Simulation summary

AgBC₄N₄ (space group P-43m), As atom occupying a C lattice site, 1/16 substitution by SevenNet-l3i5+D3(BJ) (machine-learned potential) → substitutional energy 3.3 eV